DFT results

r²SCAN run on Ru4IrRh3Co6 (space group Pm) finished: E_f = 0.08 eV atom⁻¹
GGA-PBEsol run on Al1 As1 In5 P5 (space group P3m1) finished: E_f = -0.24 eV atom⁻¹
DFT-LDA run on Ca2MgO3 (space group Immm) finished: E_f = -3.05 eV atom⁻¹
GGA-PBEsol run on CaPtSi3 (space group Cmmm) finished: E_f = -0.65 eV atom⁻¹
PET-OMat-S (machine-learned potential) run on Cd1 Co1 Ru1 V1 (space group P4mm) finished: E_f = -0.01 eV atom⁻¹
GGA-PBEsol run on Au1 O2 Sc1 (space group R-3m) finished: E_f = -2.27 eV atom⁻¹
r2SCAN+D3(BJ) run on S4 Se2 Sn1 Ta2 (space group P3m1) finished: E_f = -0.80 eV atom⁻¹
r2SCAN+rVV10 run on As1 Pd1 Ru1 (space group F-43m) finished: E_f = -0.23 eV atom⁻¹
DFT-LDA run on GeAs4S7 (space group P-3m1) finished: E_f = -0.25 eV atom⁻¹
PET-OMAD-S (machine-learned potential) run on Ba2 Bi1 K2 Sb1 (space group P4mm) finished: E_f = -0.66 eV atom⁻¹
GGA-PBEsol run on Cr3Ge (space group Fm-3m) (remark: doubtful) finished: E_f = 0.03 eV atom⁻¹
GGA-PBEsol run on WCo5 (space group Amm2) finished: E_f = 0.06 eV atom⁻¹
rSCAN run on Cs4 O4 Ru1 (space group C2/m) (remark: doubtful: it includes the strain energy of another functional's geometry) finished: E_f = -1.34 eV atom⁻¹
r²SCAN run on NiCu3O6 (space group Cmmm) finished: E_f = -0.64 eV atom⁻¹
MS0 run on Ga1 In1 Lu4 N2 (space group P-6m2) finished: E_f = -1.12 eV atom⁻¹
r2SCAN+D3(BJ) run on Bi6Se4S2Te3 (space group P-1) finished: E_f = -0.35 eV atom⁻¹
N12 run on Au6 La1 Si2 (space group P4/mmm) finished: E_f = -0.42 eV atom⁻¹
r²SCAN run on CsNbCl₆ (cesium hexachloroniobate(V)) (space group R-3m) finished: E_f = -1.75 eV atom⁻¹
PET-MAD-S 1.6 (machine-learned potential) run on Cd1 Hg2 S2 Se1 (space group Cmc2₁) finished: E_f = -0.42 eV atom⁻¹
RPA@PBEsol run on MoIr3 (space group I4/mmm) (remark: doubtful: it includes the strain energy of another functional's geometry) finished: E_f = -0.25 eV atom⁻¹
r²SCAN run on C3 Nb1 Ta5 (space group P31m) finished: E_f = -0.71 eV atom⁻¹
DFT-LDA run on Cd3 S5 Zn2 (space group I-4m2) finished: E_f = -0.75 eV atom⁻¹
PET-OMAD-S (machine-learned potential) run on Ge2 Mo3 Si4 (space group C2) finished: E_f = -0.44 eV atom⁻¹
r²SCAN run on Co2Ag2GaSb (space group P-6m2) (remark: doubtful: it includes the strain energy of another functional's geometry) finished: E_f = 0.26 eV atom⁻¹
rev-vdW-DF2 run on Sb3 Sc1 Se6 (space group R-3m) finished: E_f = -0.62 eV atom⁻¹
GGA-PBEsol run on Al1 Ba1 In1 O4 (space group I4mm) finished: E_f = -2.34 eV atom⁻¹
rVV10 run on GeSiC (space group P-3m1) (remark: doubtful: it includes the strain energy of another functional's geometry) finished: E_f = 0.15 eV atom⁻¹
r²SCAN run on Au3 Pd4 Ta2 (space group C2/m) finished: E_f = -0.34 eV atom⁻¹
HSE run on Co2 Ni1 O4 Si1 (space group Fmm2) finished: E_f = -1.76 eV atom⁻¹
GGA-PBEsol run on Ba1 Co1 Ge2 Pb1 (space group I4mm) finished: E_f = -0.31 eV atom⁻¹
r²SCAN run on Cu2 Ga1 Pd4 Y1 (space group R-3m) finished: E_f = -0.54 eV atom⁻¹
r2SCAN+SOC run on Cs1 I3 Li2 (space group P-4m2) finished: E_f = -1.62 eV atom⁻¹